Computed values

RbNaCaH4 (rubidium sodium calcium hydride) (I4mm)
functional: PBEsol
lowest optical phonon at the zone centre (negative if imaginary): -201.2 cm⁻¹
mean electronic relative permittivity: 3.234
long-wavelength refractive index (mean over directions): 1.798
birefringence (extraordinary less ordinary index): -0.015

Sr2ZrAlO6 (strontium zirconium aluminum oxide) (Fm-3m)
functional: PET-OMAD-S (machine-learned potential)
lowest optical phonon at the zone centre (negative if imaginary): -67.32 cm⁻¹

CrB-type NbB (Cmcm), -0.8% biaxial strain in the (001) plane
functional: r2SCAN
lowest optical phonon at the zone centre (negative if imaginary): 227.4 cm⁻¹

BiTeS (C2/m), +1.2% uniaxial strain along [010]
functional: PBEsol
lowest optical phonon at the zone centre (negative if imaginary): 27.66 cm⁻¹

NaGaH (sodium gallium hydride) (R-3m)
functional: MACE-MPA-0 (machine-learned potential)
lowest optical phonon at the zone centre (negative if imaginary): 125.0 cm⁻¹

CaTi2O5 (calcium titanium oxide) (C2)
functional: rigid-ion Morse (force field)
lowest optical phonon at the zone centre (negative if imaginary): 17.42 cm⁻¹

Co2MoSi3 (cobalt molybdenum silicide) (P-4m2)
functional: r2SCAN
lowest optical phonon at the zone centre (negative if imaginary): 210.3 cm⁻¹

Ti4HfC4 (I4/m)
functional: PET-OMat-S (machine-learned potential)
lowest optical phonon at the zone centre (negative if imaginary): 148.7 cm⁻¹

Pd5AgSi (P4/mmm)
functional: PBEsol
lowest optical phonon at the zone centre (negative if imaginary): 83.31 cm⁻¹
resistivity from phonons at 300 K (in the basal plane): 5.424 μΩ cm
resistivity from phonons at 300 K (along c): 9.009 μΩ cm
electron-phonon coupling constant λ: 0.193
electrons' mean free path at 300 K: 21.27 nm

Cs2TiCl4Br2 (C2/m), on the lattice of Cs2HfCl4Br2
functional: HSE06
lowest optical phonon at the zone centre (negative if imaginary): 30.26 cm⁻¹

LuNbAl4 (F-43m)
functional: optB88-vdW
lowest optical phonon at the zone centre (negative if imaginary): 123.0 cm⁻¹

Rb4CsH5 (rubidium cesium hydride) (R-3m)
functional: r2SCAN
lowest optical phonon at the zone centre (negative if imaginary): 29.59 cm⁻¹
mean electronic relative permittivity: 2.697
long-wavelength refractive index (mean over directions): 1.642
birefringence (extraordinary less ordinary index): 0.000